## TiSi [Pnma], Co on Si's site
RPBE results
remark: it's magnetic in only some functionals
local magnetic moment of the Co defect atom along the cell's: 0.00 μB

## Si (silicon), substitutional Rh (Rh_Si), charge state +1, free-carrier scattering neglected, defect concentration 1 × 10²⁰ cm⁻³
r2SCAN + T-matrix and Boltzmann transport results
remark: this method missed its lab check on dopants that give free carriers
lattice thermal conductivity at 300 K (with only the defect's mass change): 83.3 W/(m K)
lattice thermal conductivity at 300 K (with only the defect's force-constant change): 122 W/(m K)

## dried amorphous SiO2 surface with strained, exposed Si and a free OH density of 1.4 nm⁻², C atom (bonded to N and 2 C; C-N 1.37 Å, C-C 1.39 to 1.40 Å) of intact adsorbed benzotriazole, adsorbate coverage of 0.69 per nm²
PBEsol ΔSCF on r2SCAN+rVV10 geometries results
remark: not checked against measurements; one small patch, and a learned potential made the glass; the surface is metastable, as it has a lower form
core-level C 1s binding-energy shift (relative to C bonded to N and 2 C in gaseous benzotriazole, 1.36, 1.39 and 1.41 Å from its heavy neighbours): 1.26 eV

## wurtzite AlN co-doped with Sr (25% of cation sites) and Zr (25% of cation sites), stress-free, Al24Sr12Zr12N48 SQS supercell, one configuration
r2SCAN+rVV10 results
volume per cation site: 27.34 Å³
c/a ratio: 1.513
mean internal parameter u: 0.3982

## cubic yttria, Ru substitutional on Y (Ru_Y), 8a site, CN = 6 (O), d_avg = 2.28 Å
HSE06 results
remark: a charge may not be stable; the carriers may be the host's own; a further charge may be stable
lowest stable charge: -4 e

## CoAl [Pm-3m], free-standing 0.8 nm thick (110) film, 4 atomic layers, with 8.9 F atoms/nm² adsorbed in an ordered layer on the top face, 300 K, current along [001]
r2SCAN on rescaled PBEsol geometries results
remark: not checked against measurements
ballistic conductance per width (Fermi level shifted by -0.2 eV): 9.71 G₀/nm
ballistic conductance per width (Fermi level shifted by -0.1 eV): 9.58 G₀/nm
ballistic conductance per width (Fermi level shifted by +0.1 eV): 7.55 G₀/nm
ballistic conductance per width (Fermi level shifted by +0.2 eV): 6.60 G₀/nm

## single N-for-O substitution in amorphous-phase In2O3, on a fourfold-coordinated O site with In neighbors at 2.15, 2.17, 2.20 and 2.33 Å in the defect-free host
HSE06 results
remark: a learned potential made the glass; not checked against measurements, and a related check on crystals missed; one site in one model
reaction energy of filling the O vacancy (negative if favourable) (from ½N2, charge 0 when empty and -1 when filled, Fermi level at the conduction band minimum): 0.92 eV
reaction energy of filling the O vacancy (negative if favourable) (from ½N2, charge +2 when empty and -1 when filled, Fermi level at the conduction band minimum): 1.43 eV

## MgO (magnesia), P substitutional on O (P_O), q = -1
r2SCAN results
displacement of P from the lattice site: 0.00 Å

## AlSb (aluminum antimonide), As substitutional on Al (As_Al), μi = μi(pure element) for every species
HSE06 results
remark: not checked against measurements
formation energy with Fermi level in mid gap: 1.89 eV
most stable charge with Fermi level in mid gap: 0.00 e
formation energy with Fermi level at valence band top (charge +2): 1.02 eV
formation energy with Fermi level at valence band top (charge +1): 1.24 eV
formation energy with Fermi level at valence band top (charge 0): 1.89 eV

## gaseous OBr2, name: oxygen dibromide
ωB97M-V without VV10//ωB97X-D3(BJ) results
remark: not checked against measurements
mean static electronic polarizability: 7.60 Å³

## O vacancy near the interface of HfO2 on SiO2 on Si(001), 2.1 Å into the amorphous SiO2 from interface 2, the first interface of SiO2 with HfO2, at a site bonded to 2 Si
TASK results
remark: one site in one model; one charge is only metastable; includes a wider rearrangement of the stack; the same calculation in HSE06 missed its lab check
transition level above valence band of Si (+2/0): -0.30 eV

## one Ti atom on free-standing pristine monolayer 1H-MoSe2
RPBE on r2SCAN+rVV10 geometries results
remark: the same calculation in r2SCAN+rVV10 missed its lab check; a lower state that displaces an atom of the sheet isn't counted
binding energy (at its deepest site, against the free atom, positive if bound): 1.90 eV

## TiZn16 [Cmcm]
r2SCAN+rVV10//rev-vdW-DF2 results
remark: not checked against measurements
energy of formation: -0.07 eV per atom

## CHCHCHCHC(a) → CCHCHCHC(a) + H(a) on the Ir(211) facet
rev-vdW-DF2 results
C-H distance in the transition state (breaking bond): 1.38 Å
magnitude of the transition state's imaginary frequency (rigid slab): 540 cm-1
net Bader charge on the adsorbate in the transition state: -0.58 e
zero-point correction to the forward barrier: -0.13 eV

## bare TiN(100) slab, reaction [C6H6N]* + RuCp2 → C5H5* + [C6H6N]Ru(C5H5) (RuCp2 = bis(cyclopentadienyl)ruthenium) at a full inhibitor layer of aniline (bound by aniline → C6H6N* + ½ H2; 4.5 per nm²), 1.78 nm² slab cell, gas phase at 10 Pa
transition-state theory on r2SCAN+rVV10 results
remark: not checked against measurements; from a constrained structure, not a true saddle; its electronic state is in doubt; with estimated vibrations
log10 of the prefactor of the reaction from the adsorbed state in s⁻¹ (250 °C): 12.8
log10 of the rate constant of the reaction from the adsorbed state in s⁻¹ (250 °C): -32.8

## Ca3Ag2Al7 [R-3m, rhombohedral], r2SCAN lattice parameters and atomic positions
r2SCAN results
mean Fermi velocity: 7.34 ×10⁵ m/s

## heavily gallium-doped ZnO (P63mc, 2.78% of the zinc replaced, 1.2×10²¹ dopant atoms/cm³), periodic neutral impurities, r2SCAN lattice of the undoped host, spin-orbit coupling neglected
TASK on r2SCAN geometries results
remark: the same calculation in HSE06 missed its lab check
optical effective mass along c (undoped host with as many electrons in rigid bands): 0.447 m_e
optical effective mass perpendicular to c (undoped host with as many electrons in rigid bands): 0.467 m_e

## perovskite CaTiO3 with 1 Zr for Ti in 8 formula units, stress-free, space group P1
HSE06 on r2SCAN+rVV10 geometries results
remark: not checked against measurements
calculated band gap: 4.11 eV

## aqueous-phase [SnF2(H2O)4]2+, octahedrally coordinated, singlet spin state
ωB97M-V/SMD//B3LYP-D4 with 12 explicit outer waters results
total intrinsic atomic orbital charge on the outer waters: 0.92 e

## dissociation of adsorbed SiH2I2 into adsorbed SiH2I and adsorbed I on the Ru/Si-terminated (110) surface of CsCl-type RuSi
RPBE//rev-vdW-DF2 results
remark: it probably has a faster way to split; only an estimate, as no saddle converged
activation barrier from the adsorbed reactant: 0.22 eV
energy of the transition state relative to the gas-phase reactant: -0.58 eV

## AlMeCl2 adsorbed on Ru(0001), with a full layer of H in fcc hollows, molecularly adsorbed at 0.99 per nm²
r2SCAN+rVV10 results
net Bader charge on the adsorbate: -0.01 e
work function change on adsorption: 0.77 eV

## a-Si3N4 with 4.3 NH2/nm² and 4.3 NH/nm², Cl atom (bonded to 3 F, and to N of the surface) of intact adsorbed ClF3, adsorbate coverage of 0.86 per nm²
r2SCAN on r2SCAN+rVV10 geometries results
remark: one small patch, and a learned potential made the glass; the surface is metastable, as it has a lower form; at best metastable, as a reacted form is lower; less sure, as electrons probably drifted into a level that the hole pulls down
Bader charge of Cl (with the core hole, counting its charge): 1.01 e
adsorbate's gain of Bader electrons with the core hole (which overstates the charge transfer): 0.65

## HCOOH* → COOH* + H* on Rh(111) already carrying 3.0 × 10¹⁴ CH2CHCH2/cm², simulation cell of 1.01 nm² in the surface plane
harmonic transition-state theory on RPBE//rev-vdW-DF2 results
log10 of the backward rate constant in s⁻¹ (300 °C, per site at unit coverages): 3.6

## B1 tantalum monocarbide
LAK results
remark: not checked against measurements
ballistic conductance per area (across the (001) plane): 0.946 ×10¹⁵ S/m²
ballistic conductance per area (across the (110) plane): 1.08 ×10¹⁵ S/m²
ballistic conductance per area (across the (111) plane): 1.14 ×10¹⁵ S/m²
ballistic conductance per area (mean over all planes): 1.08 ×10¹⁵ S/m²